Calculated properties

We ran PET-MAD-S 1.6 (machine-learned potential) on ordered BeTe0.5Se0.5 (space group Cmmm, orthorhombic) and found that its bulk modulus is 59 GPa.

When TiFeCuIn (space group F-43m, cubic) is calculated with AM05 (remark: not the ground state), the density of states within about 0.2 eV of the Fermi level is 0.739 states/eV per atom, the mean Fermi velocity is 2.937 10⁵ m/s, the spin polarisation near the Fermi level is -0.03 % and the largest spin moment on one atom is 1.491 μB.